Calculated properties

The reaction Ru(C6H6)(chd) → C12H13Ru* + H* (by C-H scission; Ru(C6H6)(chd) = (benzene)(1,3-cyclohexadiene)ruthenium) on bare TiSi2 (C54) (001) (slab cell with a surface area of 1.57 nm²) was studied in rev-vdW-DF2//r²SCAN+rVV10 (remark: r2SCAN+rVV10 missed its lab check on barriers; a higher saddle may lie on the way; the adsorbed molecule has a nearly broken bond; the slab has a lower form), where its activation energy from the adsorbed state equals 0.64 eV. Within transition-state theory on optB88-vdW//r²SCAN+rVV10, the reaction Co(CO)3(NO) → Co(CO)3* + NO* at a full inhibitor layer of butanethiol (bound by BuSH → C4H9S* + ½ H2; 6.1 per nm²) on clean (111) facet of Cu (surface cell area 1.48 nm², p = 10 Pa) (remark: not checked against measurements; from a constrained structure, not a true saddle; the final products' energy is unknown; the inhibitors move aside, over an unknown barrier; with estimated vibrations) is found to have a lg(r_net / s⁻¹) per site, competing pathways excluded, T = 150 °C of -39.2, a lg(r_net / s⁻¹) per site, competing pathways excluded, T = 250 °C of -31.8 and a lg(r_net / s⁻¹) per site, competing pathways excluded, T = 350 °C of -26.8. The reaction Si(OH)(OtBu)3 → Si(OtBu)3* + OH* (Si(OH)(OtBu)3 = tris(tert-butoxy)(hydroxy)silane) at a full inhibitor layer of butanethiol (bound by BuSH → C4H9S* + ½ H2; 6.1 per nm²) on clean (110) facet of W (slab cell with a surface area of 1.48 nm²) was studied in optB88-vdW//r²SCAN+rVV10 (remark: not checked against measurements; a surface atom is drawn up, over an unknown barrier; from a constrained structure, not a true saddle; its electronic state is in doubt), where its transition-state energy relative to the separated reactants equals 9.05 eV, its activation energy from the adsorbed state equals 9.93 eV and its change in transition-state energy due to the inhibitor (inhibited − uninhibited, most favorable site on each) equals 10.63 eV. The reaction O-H* + Ru(PhEt)(Et-chd) → O-Ru(PhEt)(Et-chd·H)* (Ru(PhEt)(Et-chd) = (1-ethyl-1,4-cyclohexadiene)(ethylbenzene)ruthenium) on OH-terminated amorphous InGaZnO4 (6.9 OH nm⁻²) (slab cell with a surface area of 1.16 nm²) was studied in optB88-vdW//r²SCAN+rVV10 (remark: r2SCAN+rVV10 missed its lab check on barriers; a lower path may exist; crowded by its periodic images; one patch of a glass that a learned potential made; the slab has a lower form), where its activation energy from the adsorbed state equals 1.00 eV and its transition-state energy relative to the separated reactants equals -0.39 eV. The reaction C8H18O3P* + H2O → OctPO3H2 + OH* at a full inhibitor layer of octylphosphonic acid (bound by OctPO3H2 + OH* → PC8H17O3* + H* + H2O; 5.0 per nm²) on OH-terminated amorphous HfO2 (6.7 OH nm⁻²) (slab cell with a surface area of 1.19 nm²) was studied in rev-vdW-DF2//r²SCAN+rVV10 (remark: r2SCAN+rVV10 missed its lab check on layers' densities and losses; a higher saddle may lie on the way; an unconfirmed saddle; one patch of a glass that a learned potential made; other bonds change too; the top comes before the co-reactant splits), where its activation energy from the adsorbed state equals 0.55 eV and its transition-state energy relative to the separated reactants equals 0.35 eV. The reaction O-H* + CoCp(CO)2 → O-Co(CO)2* + CpH (CoCp(CO)2 = dicarbonyl(cyclopentadienyl)cobalt) at a full inhibitor layer of bis(dimethylamino)dimethylsilane (bound by SiMe2(NMe2)2 + H* → SiC4H12N* + C2H7N; 2.1 per nm²) on amorphous SiO2 with 4.1 OH per nm² (1.45 nm² cell, gas at 10 Pa) was studied in transition-state theory on optB88-vdW//r²SCAN+rVV10 (remark: not checked against measurements; one patch of a glass that a learned potential made; the slab has a lower form; with estimated vibrations), where its lg(r_net / s⁻¹) per site, competing pathways excluded, T = 150 °C equals -16.1, its lg(r_net / s⁻¹) per site, competing pathways excluded, T = 250 °C equals -13.1 and its lg(r_net / s⁻¹) per site, competing pathways excluded, T = 350 °C equals -11.0. Within r²SCAN+rVV10, H2 adsorbed on amorphous WO3 with 4.1 OH per nm² (a model of tungsten's native oxide), carrying the product of O-H* + Ru(EtCp)(dmpd) → O-Ru(EtCp)* + Hdmpd (slab cell with a surface area of 1.46 nm²) (remark: one patch of a glass that a learned potential made; the precursor's own reaction is doubtful) is found to have a nearest-neighbour distance from the molecule's H to surface Ru of 1.74 Å, a maximum H–H bond extension Δr/r0 in the molecule on adsorption of 16 % and a Bader net charge of the adsorbate of -0.02 e. Within rev-vdW-DF2//r²SCAN+rVV10, H2O adsorbed on a full inhibitor layer of pivalic acid (bound by tBuCOOH → C5H9O2* + ½ H2; 3.8 per nm²) on clean (0001) facet of Ru (slab cell with a surface area of 1.57 nm²) (remark: r2SCAN+rVV10 missed its lab check on layers' densities and losses) is found to have an adsorption energy for molecular (undissociated) adsorption, negative if favorable of -0.90 eV. The reaction O-H* + Ru(EtCp)2 → O-Ru(EtCp)* + EtCpH (Ru(EtCp)2 = bis(ethylcyclopentadienyl)ruthenium) on amorphous-like RuO2 layer on Ru(0001) with 3.8 surface OH per nm² (modelling Ru's native oxide) (surface cell area 1.57 nm², p = 10 Pa) was studied in transition-state theory on r²SCAN+rVV10 (remark: this method missed its lab check on sticking probabilities; a by-product's leaving isn't counted; a lower path may exist; an upper limit; one patch of a glass that a learned potential made; the product can fall back, so it assumes a further step that takes 1 s; with estimated vibrations), where its lg(r_net / s⁻¹) per site, competing pathways excluded, T = 150 °C equals -8.8, its lg(r_net / s⁻¹) per site, competing pathways excluded, T = 250 °C equals -6.5, its lg(r_net / s⁻¹) per site, competing pathways excluded, T = 350 °C equals -5.3 and its lg(r_net / s⁻¹) per site, competing pathways excluded, T = 450 °C equals -4.4. Within r²SCAN+rVV10, the reaction Ru(dmbd)(CO)3 → Ru(dmbd)(CO)2* + CO (Ru(dmbd)(CO)3 = tricarbonyl(2,3-dimethylbutadiene)ruthenium) on hydroxylated hexagonal La2O3(0001), with 10.0 OH per nm² (1.20 nm² cell) (remark: the slab has a lower form; the surface has many forms, and lower ones may exist) is found to have a Bader charge of the reacting O atom at the transition state of -1.25 e, a Bader charge of the reacting Ru atom at the transition state of 0.88 e and a Bader charge of the reacting C atom at the transition state of 1.07 e. Acetic acid adsorbed on pristine cubic TaN(100), distorted (slab cell with a surface area of 1.54 nm²) was studied in r²SCAN+rVV10 (remark: a structure isn't fully relaxed; the ideal slab's distortion is peculiar to this cell), where its change in the cell's dipole moment on adsorption (positive if its positive end points outward) equals 0.04 e Å, its adsorbate-induced work function shift equals -0.02 eV and its zero-point energy (ZPE) contribution to the adsorption energy equals -0.02 eV. H2 adsorbed on amorphous Al2O3 with 7.2 OH per nm² after the reaction O-H* + Ru(C6H6)(chd) → O-Ru(C6H6)(chd·H)* (surface cell area 1.11 nm², p = 10 Pa) was studied in transition-state theory on optB88-vdW//r²SCAN+rVV10 (remark: not checked against measurements; one patch of a glass that a learned potential made; the slab has a lower form), where its log10 θeq of the intact molecule at 250 °C, neglecting reactions equals -7.4. Bis(ethylcyclopentadienyl)ruthenium adsorbed on a full inhibitor layer of butylsilane (bound by SiH3(nBu) → SiC4H11* + ½ H2; 5.6 per nm²) on bare TiN(100) (1.78 nm² cell) was studied in r²SCAN+rVV10 (remark: not checked against measurements), where its adsorption energy for molecular (undissociated) adsorption, negative if favorable equals -0.49 eV. Tricarbonyl(trimethylenemethane)ruthenium adsorbed on a full inhibitor layer of pinacolborane (bound by HBpin + H* → BC6H12O2* + H2; 1.7 per nm²), less one molecule per cell, on amorphous Si3N4 with 4.3 NH2 and 4.3 NH per 100 Å² of surface (slab cell with a surface area of 1.16 nm²) was studied in transition-state theory on HSE06-D3(BJ)//r²SCAN+rVV10 (remark: not checked against measurements; one patch of a glass that a learned potential made; the slab has a lower form; with estimated vibrations), where its molecular desorption activation energy from the local Arrhenius slope at 250 °C equals 0.77 eV, its log10[k_des,mol (s⁻¹)] at 150 °C equals 8.4, its log10[k_des,mol (s⁻¹)] at 250 °C equals 10.2 and its log10[k_des,mol (s⁻¹)] at 350 °C equals 11.3. The reaction O-H* + HfCl4 → O-HfCl3* + HCl on Si0.5Ge0.5(100) with Si-OH and Ge-H on every dimer, zigzagging between the two sides of the row (surface cell area 1.22 nm², p = 10 Pa) was studied in transition-state theory on rev-vdW-DF2//r²SCAN+rVV10 (remark: this method missed its lab check on sticking probabilities; one random arrangement of the alloy), where its lg(r_net / s⁻¹) per site, competing pathways excluded, T = 150 °C equals 4.1, its lg(r_net / s⁻¹) per site, competing pathways excluded, T = 250 °C equals 3.6, its lg(r_net / s⁻¹) per site, competing pathways excluded, T = 350 °C equals 3.0 and its lg(r_net / s⁻¹) per site, competing pathways excluded, T = 450 °C equals 2.6. The reaction Ge-H* + PH2(tBu) → Ge-tBu* + PH3 (PH2(tBu) = (tert-butyl)phosphine) on Ge(100) (2×1) reconstructed surface with every dimer atom capped by one H (slab cell with a surface area of 1.28 nm²) was studied in r²SCAN+rVV10 (remark: not checked against measurements), where its ΔE_rxn (separated reactants → separated products) equals -0.33 eV. Within transition-state theory on r²SCAN+rVV10, Mo(CO)6 adsorbed on NiSi(010) without adsorbates, in the Pnma convention that takes b as the shortest axis (slab cell with a surface area of 1.13 nm²) (remark: not checked against measurements; the slab has a lower form) is found to have a molecular desorption activation energy from the local Arrhenius slope at 250 °C of 1.43 eV, a base-10 logarithm of the Arrhenius A factor for non-dissociative desorption in s⁻¹ at 250 °C of 19.3, a log10[k_des,mol (s⁻¹)] at 150 °C of 2.2, a log10[k_des,mol (s⁻¹)] at 250 °C of 5.5, a log10[k_des,mol (s⁻¹)] at 350 °C of 7.7 and a log10[k_des,mol (s⁻¹)] at 450 °C of 9.3. The reaction O-H* + Mo(C6H6)2 → O-Mo(C6H6)(C6H6·H)* on model native oxide of Mo: a-MoO3, 4.1 OH nm⁻² (surface cell area 1.46 nm², p = 10 Pa) was studied in transition-state theory on optB88-vdW//r²SCAN+rVV10 (remark: r2SCAN+rVV10 missed its lab check on sticking probabilities; a higher saddle may lie on the way; a lower path may exist; a structure isn't fully relaxed; an unconfirmed saddle; an upper limit; one patch of a glass that a learned potential made; with estimated vibrations), where its log k (base 10, k in s⁻¹) for the surface reaction from the adsorbed state at 250 °C equals 3.5. The initial uptake of bis(2,4-dimethylpentadienyl)ruthenium with no inhibitor on clean Ru(0001) vs. amorphous TiO2 with 4.1 OH/nm² (under 10 Pa of precursor) was studied in transition-state theory on r²SCAN+rVV10 (no better than guessing on published processes) (remark: this method missed its lab check on sticking probabilities; first steps on ideal surfaces, not a film's selectivity; one patch of a glass that a learned potential made; the limits are for a further step that takes 1 s or no time; this approach missed its lab check on selectivity; uptake on Ru(0001) may be too high; uptake on TiO2 may be too high), where its upper limit of the log10 uptake-rate ratio Ru(0001)/TiO2 at 150 °C equals 1.6. The reaction Mo(NtBu)2(NMe2)2 → C12H29MoN4* + H* (by C-H scission; Mo(NtBu)2(NMe2)2 = bis(tert-butylimido)bis(dimethylamido)molybdenum) on clean (0001) facet of Co (slab cell with a surface area of 1.47 nm²) was studied in r²SCAN+rVV10, where its Bader charge of the reacting Co atom at the transition state equals 0.07 e, its Bader charge of the reacting C atom at the transition state equals 0.21 e and its Bader charge of the reacting H atom at the transition state equals -0.11 e. The initial uptake of (1-ethyl-1,4-cyclohexadiene)(ethylbenzene)ruthenium with no inhibitor on bare Ru(0001) vs. bare amorphous Al2O3 (under 10 Pa of precursor) was studied in transition-state theory on rev-vdW-DF2//r²SCAN+rVV10 (no better than guessing on published processes) (remark: this method missed its lab check on sticking probabilities; first steps on ideal surfaces, not a film's selectivity; one patch of a glass that a learned potential made; the limits are for a further step that takes 1 s or no time; this approach missed its lab check on selectivity; uptake on Ru(0001) may be too high; uptake on bare Al2O3 is rough), where its lower bound on log10 of the Ru(0001)-to-bare-Al2O3 uptake rate ratio (150 °C) equals 0.0, its lower bound on log10 of the Ru(0001)-to-bare-Al2O3 uptake rate ratio (250 °C) equals 0.0, its maximum estimated log10 of the Ru(0001) to bare Al2O3 uptake-rate ratio at 150 °C equals 8.1 and its maximum estimated log10 of the Ru(0001) to bare Al2O3 uptake-rate ratio at 250 °C equals 7.2. The reaction O-H* + MoCl5 → O-MoCl4* + HCl at a full inhibitor layer of butanal (bound by butanal + H* → C4H9O*; 3.0 per nm²), less one molecule per cell, on hydroxylated m-ZrO2(-111) with 4.5 × 10¹⁴ bridging OH/cm² (slab cell with a surface area of 1.33 nm²) was studied in r²SCAN+rVV10, where its Bader charge of the reacting O atom at the transition state equals -1.10 e, its Bader charge of the reacting H atom at the transition state equals 0.53 e, its Bader charge of the reacting Mo atom at the transition state equals 2.18 e and its Bader charge of the reacting Cl atom at the transition state equals -0.59 e.